ScHCl2(a) → ScCl2(a) + H(a) on Al3Sc(111)-Al/Sc by rev-vdW-DF2 -> breaking Sc-H bond distance at the TS 2.78 Å, rigid-slab imaginary frequency at the first-order saddle point, given as a positive number 390 cm⁻¹, net atomic Bader charges summed over the adsorbate in the transition state -0.80 e, ΔE_ZPE‡ for the forward reaction -0.03 eV